DFT results

Crystal	Space group	System	Theory	Remark	Result
Al2B4N5As	R3	-	r²SCAN	-	effective mass of electrons 1.09 m₀
KLiMgTe₂	I4̄m2	-	GGA-PBEsol	-	hole effective mass (harmonic mean over directions) 0.656 m₀; arithmetic mean of the Voigt and Reuss shear moduli 7.89 GPa; Young's modulus (Voigt–Reuss–Hill average) 20.91 GPa; elastic stiffness coefficient c11 45.86 GPa; elastic stiffness coefficient c12 6.87 GPa
wolframite-type nickel(II) molybdate	-	+2% (010) biaxial strain, out-of-plane dimension fixed	PBEsol+DMFT	not the ground state	maximum PM-phase persistent d-shell moment 1.855 μB; largest unscreened (instantaneous) d-shell local moment 1.900 μB
Sn₅C	P3m1	-	GGA-PBEsol	-	ab-plane electron-phonon resistivity at 300 K 91.48 uOhm cm; phonon-induced electrical resistivity in the c direction at 300 K 351.1 uOhm cm; total EPC strength λ 0.950; 300 K electron mean free path 3.820 nm
AlZrZnSn	Pmmm	-	BLYP	doubtful: it includes the strain energy of another functional's geometry	enthalpy of formation -0.16 eV atom⁻¹
SrCo₂Al₉	P6/mmm	-	r²SCAN	-	ab-plane electron-phonon resistivity at 300 K 16.23 uOhm cm; phonon-induced electrical resistivity in the c direction at 300 K 8.033 uOhm cm; total EPC strength λ 0.122; 300 K electron mean free path 28.11 nm
CaZn₃S₂Se₂	R3m	-	HSE06	-	cell volume per atom 24.0 Å³/atom
PtNi₅	P6̄m2	-	MEAM (force field)	-	cell volume per atom 11.9 Å³/atom